Computed values

With PBEsol, we obtain for SrMgF4 (R-3m) an electron band mass of 0.50 m0.

Calculations on monoclinic ordered Hf$_{0.5}$Zr$_{0.5}$O$_{2}$ (#4) ((100) biaxial strain, ε$_{∥}$ = +1.6%, ε$_{⊥}$ = 0) with revPBE yield an electron band mass of 1.48 m0.

Calculations on orthorhombic ordered Sn$_{0.25}$Ge$_{0.25}$Si$_{0.5}$O$_{2}$ (#47) with optB86b-vdW yield an electron band mass of 0.31 m0.

Calculations on rhombohedral K$_{2}$CdSe$_{2}$O$_{6}$ (#166) with revTPSS yield an electron band mass of 0.65 m0.

Calculations on trigonal Al$_{3}$SbAs$_{2}$ (#156) with PBE yield an electron band mass of 0.09 m0.

Calculations on monoclinic ordered Si$_{0.25}$Ge$_{0.75}$O$_{2}$ (#12) with PBE yield an electron band mass of 0.26 m0.

With LDA, we obtain for SnWO5 (Pm) (+5.4% shear strain between [100] and [010]) (remark: doubtful: the cells may differ in a second way, such as a distortion that only some of them made, so their differences needn't come from the stated change) an electron band mass of 0.51 m0.

With WC, we obtain for orthorhombic magnesium zinc selenide MgZn$_{2}$Se$_{3}$ (#44) (+4.5% [001] uniaxial strain, lateral dimensions fixed) an electron band mass of 0.12 m0.